r²SCAN+rVV10 predicts that methoxo(methyl)bis(methylcyclopentadienyl)hafnium adsorbed on bare amorphous HfO2 (1.19 nm² cell) (remark: crowded by its periodic images; one patch of a glass that a learned potential made; the adsorbed molecule has a nearly broken bond) has a shortest distance from the molecule's O to the surface's Hf of 2.02 Å, a shortest distance from the molecule's Hf to the surface's O of 2.14 Å, a shortest distance from the molecule's C to the surface's Hf of 2.52 Å, an elongation of the molecule's most stretched Hf-C bond on adsorption of 57 % and a net Bader charge of the adsorbed molecule of 0.06 e.